Calculated properties

## tetragonal Ag8 Ca3 Ni1 O48 V16 (P4, tetragonal)
r2SCANh results
calculated density: 4.09 g/cc
energy above the convex hull of competing phases: 19 meV atom⁻¹

## hexagonal N3 Re1 Ta4 (P-6m2, hexagonal)
DFT (r2SCAN) results
calculated density: 16.20 g/cc
energy above the convex hull of competing phases: 235 meV atom⁻¹
cohesive energy E_c: 7.63 eV per atom
DOS(E_F): 0.42 per eV per atom

## Ca4NiFeMo2O12 (P-1)
r2SCAN+U results
calculated density: 4.74 g/cc
energy above the convex hull of competing phases: 23 meV atom⁻¹

## monoclinic Cs1 Sb6 Ta2 V4 (C2/m, monoclinic)
r2SCAN+rVV10 results
calculated density: 7.48 g/cc
energy above the convex hull of competing phases: 4 meV atom⁻¹
cohesive energy E_c: 4.46 eV per atom
DOS(E_F): 0.41 per eV per atom

## tetragonal Bi1 La2 Pd2 (P4/mbm, tetragonal)
DFT (r2SCAN) results
calculated density: 9.11 g/cc
energy above the convex hull of competing phases: 71 meV atom⁻¹
cohesive energy E_c: 4.64 eV per atom
DOS(E_F): 0.71 per eV per atom

## orthorhombic Al2 Ga1 Li1 N2 O2 (Pmc21, orthorhombic)
hybrid DFT (HSE06) results
calculated density: 3.77 g/cc

## NiTi2O6 (P42/mnm)
r2SCAN+U results
calculated density: 4.69 g/cc
energy above the convex hull of competing phases: 132 meV atom⁻¹
DOS(E_F): 0.01 per eV per atom

## trigonal C3 Ge2 Nb2 Ta2 (P-3m1, trigonal)
DFT (r2SCAN) results
calculated density: 10.13 g/cc
energy above the convex hull of competing phases: 77 meV atom⁻¹
cohesive energy E_c: 7.09 eV per atom
DOS(E_F): 0.35 per eV per atom

## trigonal Al4 Pd5 Sn2 (P-3m1, trigonal)
DFT (r2SCAN) results
calculated density: 8.06 g/cc
energy above the convex hull of competing phases: 94 meV atom⁻¹
cohesive energy E_c: 4.43 eV per atom
DOS(E_F): 0.32 per eV per atom

## monoclinic Ge1 S7 Sb4 (C2/m, monoclinic)
vdW-DF-cx results
calculated density: 4.64 g/cc
energy above the convex hull of competing phases: 39 meV atom⁻¹

## Lu3Nb6C8 (P-31m)
DFT (r2SCAN) results
calculated density: 8.98 g/cc
energy above the convex hull of competing phases: 63 meV atom⁻¹
cohesive energy E_c: 7.24 eV per atom
DOS(E_F): 0.40 per eV per atom

## trigonal Cl2 Zn1 (P-3m1, trigonal)
DFT (r2SCAN) results
calculated density: 3.40 g/cc
energy above the convex hull of competing phases: 34 meV atom⁻¹
cohesive energy E_c: 2.70 eV per atom
expt.: Cl2 Zn1 (phase not stated): cohesive energy = 789.14 kJ/mol (standard enthalpy of atomisation at 298 K); Cl2 Zn1 (tetragonal): density = 2.907 g/cm³